Simulation summary

HSE06 hybrid DFT predicts that In on Sn's site next to In on Sn's site in rutile SnO2 (P42/mnm) (charge +1, spin 3/2, about C1 symmetry) (remark: a lower, rearranged state exists; a state with opposed spins is lower; the ground state is unsure) has a net spin on all the In atoms of -0.02 electrons, a net spin on all the O atoms of 3.06 electrons and a net spin on all the Sn atoms of -0.04 electrons.
DD-PBE0 on HSE06 geometries predicts that a Mo-on-In substitution paired with a vacant In site (MoIn–VIn) in bixbyite indium oxide (defect charge +1, S = 1/2, In positions (6 × O, d_avg = 2.18 Å) and (6 × O, d_avg = 2.19 Å), ~C1 point symmetry) (remark: this charge is never the stable one) has a net spin on all the In atoms of -0.02 electrons, a net spin on all the Mo atoms of 0.00 electrons and a net spin on all the O atoms of 1.02 electrons.